Computed values

Q: What does HSE06 give for interstitial F in Al4Sb3As in P-43m (an ordered alloy)?
A: The distance between F and its nearest neighbor Al in the +1 charge state is 1.74 angstrom and the distance between F and its nearest neighbor Al in the -1 charge state is 1.94 angstrom.